At the DFT (r2SCAN) level, the $\mathrm{Mg_{Ga}}$–$\mathrm{Si_{Ga}}$ center in GaN (gallium mononitride) (charge 0, C1 symmetry, local vibrational mode: the 7th highest of 9, in a phonon gap) (remark: its lab check passed, but had no case like this) shows a harmonic frequency of 416 1/cm, a harmonic frequency with the defect's ²⁸Si replaced by ³⁰Si of 411 1/cm and a harmonic wavenumber (²⁶Mg in place of ²⁴Mg at a nearby Mg) of 412 cm-1.
At the r2SCAN ΔSCF on r2SCAN+rVV10 geometries level, a C atom (in C5H4; bonded to 2 C, and to 2 Ir of the surface) of the adsorbed product of the step C5H5* → C5H4* + H* (earlier: Cp is adsorbed alone) on adsorbate-free Ir(111) (coverage 0.98 × 10¹⁴ cm⁻²) (remark: not checked against measurements; the product may have lower forms) shows a core-level C 1s binding-energy shift (relative to C bonded to H and 2 C in gaseous CpH, C-C 1.35 to 1.46 Å, after adding the adsorbate-free surface's work function) of -0.67 eV, an initial-state part of the C 1s shift (relative to C bonded to H and 2 C in gaseous CpH, C-C 1.35 to 1.46 Å, after adding the adsorbate-free surface's work function) of 3.17 eV and a final-state (screening) part of the C 1s shift (relative to C bonded to H and 2 C in gaseous CpH, C-C 1.35 to 1.46 Å, after adding the adsorbate-free surface's work function) of -3.84 eV.
According to DD-PBE0 on HSE06 geometries, the $\mathrm{B_{Si}}$–$\mathrm{Li_{i}}$ center in α-quartz silicon(IV) oxide (charge -1, spin 1/2, about C1 symmetry, nucleus: B with 4 O at 1.43 to 1.50 Å and 1 Li at 2.42 Å, part of the defect, 4.84 Å from the atom with the most spin) (remark: this charge is never the stable one) has an isotropic component of the boron-11 hyperfine interaction of 0.49 MHz, an axial part b of the boron-11 hyperfine tensor (where A∥ = a + 2b) of 0.38 MHz, a ¹¹B quadrupolar coupling constant C$_{Q}$ of -0.69 MHz and an integrated spin magnetization in the atom's Voronoi volume of 0.000 electrons.
At the r2SCAN with half a core hole level, an O atom (of a hydroxyl; neighbours In at 2.13 Å (which has 6 O), Ga at 2.20 Å (5 O), In at 2.25 Å (6 O); H at 0.974 Å; 0.97 Å from the defect) at interstitial H (charge +1; as a hydroxyl; nearest metals Ga at 2.2 Å, In at 2.6 Å, In at 2.6 Å, In at 2.7 Å and In at 2.7 Å) in amorphous ternary oxide containing indium and gallium in a mole ratio of 3 to 1 (spectral broadening 1 eV, measured ZnO peak used as the energy calibration standard) (remark: such values missed their lab check; a learned potential made the glass) shows a location of the 5th of 5 maxima in the O K-edge absorption cross-section of 546.3 eV.
At the r2SCAN ΔSCF on r2SCAN+rVV10 geometries level, a C atom (bonded to H and 2 C; one of 5 alike) of intact adsorbed aniline on bare zinc-blende ZnS(110) (coverage 0.82 × 10¹⁴ cm⁻²) (remark: its lab check passed, but had no case like this) shows a C 1s BE (vs. E$_{vac}$ of the adsorbate-free surface, one-point calibration to experiment) of 290.14 eV.
At the r2SCAN + transition-state theory level, amorphous indium tungsten zinc oxide (In:W:Zn = 3:1:2 in atomic ratio) with interstitial hydrogen (remark: a learned potential made the glass; the activation energy is too high, to judge by measurements on In-Ga-Zn oxides) shows a sample-to-sample standard deviation of the diffusion activation energy, charge +1, 100–400 °C of 0.18 eV.
According to harmonic transition-state theory on r2SCAN+rVV10//rev-vdW-DF2, the reaction Ru(dmpd)2* → Ru(dmpd)* + dmpd* on Ru(0001) precovered with 5.0 O per nm² (1.59 nm² cell, dmpd: 2,4-dimethylpentadienyl) (remark: the same calculation in rev-vdW-DF2 missed its lab check on clean surfaces' barriers; DFT didn't follow the whole path; may be too fast, as any rise to the separated fragments isn't counted) has a log10 of the forward rate constant in s⁻¹ at 200 °C of 7.2, a log10 of the forward rate constant in s⁻¹ at 300 °C of 8.1 and a log10 of the forward rate constant in s⁻¹ at 400 °C of 8.7.
According to LAK on r2SCAN geometries, a Zn atom (bonded to 4 O; to 3 O without the defect; 3.81 Å from the defect) at an O vacancy holding one H (charge +1; as H on metal; the missing O was bonded to 1 Ga and 3 Zn; nearest metals Ga at 1.9 Å, Zn at 2.0 Å, Zn at 2.5 Å, Zn at 2.6 Å and Zn at 3.5 Å) in amorphous ternary oxide containing gallium and zinc in a mole ratio of 1 to 2 (remark: such values missed their lab check; a learned potential made the glass) has a nuclear quadrupole coupling constant C_Q of ⁶⁷Zn of -20.2 MHz.
At the hybrid DFT (HSE06) level, the $\mathrm{Au_{Si}}$–$\mathrm{Sb_{Si}}$ center in Si (elemental silicon) (charge -1, spin 1/2, about Cs symmetry, nucleus: Si with 3 Si at 2.32 to 2.37 Å and 1 Au at 2.37 Å, 2.37 Å from the atom with the most spin, mean of 2 alike) shows an integrated spin magnetization in the atom's Voronoi volume of 0.186 electrons, a l = 0 projected spin population in the atom's PAW sphere of 0.013 electrons, a local p-channel spin population (PAW-sphere projection) of 0.068 electrons and a d-orbital spin population in the atom's PAW sphere of 0.001 electrons.
At the r2SCAN+rVV10 level, the band of the bend of OH bonded to three La (mixed with the antisymmetric La-O stretch of O bonded to Hf and three La; skeletal bend at La bonded to eight O; the 4th highest in wavenumber of 4 such; one mode per cell) at the reacting site before the step O-H* + O-HfCl3* → (O)2HfCl2* + HCl (earlier: HfCl4 binds at O-H and loses Cl as HCl) on hydroxylated h-La$_{2}$O$_{3}$(0001) (10.0 OH nm⁻²) (1.2 nm² surface cell) (remark: one of several forms of this termination; less sure, as it couples to atoms that were held) shows a participation of the named motion in the band of 27 %.
According to hybrid DFT (HSE06), near-interface O vacancy in SiO$_{2}$/GaN(1-100) (at a depth of 4.5 Å in amorphous SiO$_{2}$ from interface 1, 2-fold coordinated by Si) (remark: one site in one model; not converged with the cell's size; this method missed its lab check) has a +2/0 CTL relative to the GaN VBM of 0.92 eV, an E$_{C}$ − E$_{t}$ (+2/0, GaN) of 2.29 eV, a Fermi level above the amorphous SiO$_{2}$ VBM at which charge states +2 and 0 have equal formation energy of 1.96 eV and a trap level (+2/0) below E$_{C}$ of a-SiO$_{2}$ of 5.51 eV.
At the DFT (r2SCAN) level, a Zn atom (bonded to 5 O; 3.89 Å from the defect) at interstitial H (charge -1; as H on metal; nearest metals In at 1.9 Å, In at 2.2 Å, In at 2.7 Å, In at 2.8 Å and Ga at 2.9 Å) in amorphous 3:2:1 indium-gallium-zinc oxide (remark: not checked against measurements; a learned potential made the glass; usually not the lowest form at this charge; without the cell's charged background, about 0.2 eV higher per unit of positive charge; with the core hole its sign may differ) shows an initial-state chemical shift of the Zn 1s binding energy from its mean in the defect-free film of -0.21 eV and an initial-state chemical shift of the Zn 1s XPS binding energy from the same atom's defect-free value of -0.38 eV.
According to DFT-LDA, polar Pca2₁ Hf$_{0.5}$Zr$_{0.5}$O$_{2}$ containing Sc on 12.5% of cation sites together with compensating O-site vacancies on 3.12% of O sites (Hf$_{14}$Zr$_{14}$Sc$_{4}$O$_{62}$ SQS (one configuration), (001) film strained biaxially by 0%, collective polarization reversal, o-t-o path) (remark: not checked against measurements) has a polarization switching barrier of 20.4 meV per formula unit, a total energy change on polarization reversal with the dopant configuration frozen of 9.8 meV per formula unit and a c-axis spontaneous polarization, half the polarization change on switching of 41.5 μC/cm2.
According to DFT (r2SCAN), Mg-V co-doped wurtzite AlN with 8.33% Mg and 4.17% V on the cation sites (unstressed, one Al$_{42}$Mg$_{4}$V$_{2}$N$_{48}$ SQS, uniform polarity inversion across the flat-layer hexagonal state) (remark: the same calculation in r2SCAN+rVV10 missed its lab check; real films switch at far lower fields) has an intrinsic coercive field for forward switching, from the steepest slope of the energy path of 26.5 MV/cm and an intrinsic coercive field for backward switching, from the steepest slope of the energy path of 26.7 MV/cm.
At the HSE06 + a hydrogenic model with r2SCAN's band mass level, $\mathrm{Cu_{i}}$ in ordered Mg$_{0.5}$Zn$_{0.5}$Se (P-4m2) (atomically ordered alloy) (remark: a lower state may be missing; less sure for a partly filled d or f shell; the host's gap may be too narrow; this method missed its lab check) shows a charge-state transition level (0/+) referenced to the VBM of 2.90 eV and a charge-state transition level (0/+) under the CBM of 0.04 eV.
According to r2SCAN ΔSCF on r2SCAN+rVV10 geometries, an F atom (in F3S, which has no bond to the surface; bonded to S; F-S 1.57 Å; one of 2 alike) of reacted SF6 (split into F3S (with no bond to the surface) and 3 × F (on Ga)) on bare GaAs(110) (coverage 0.74 per nm²) (remark: not checked against measurements; other products may be lower) has a F 1s BE shift, initial-state part (reference: F bonded to S in gas-phase SF$_{6}$) of 0.90 eV.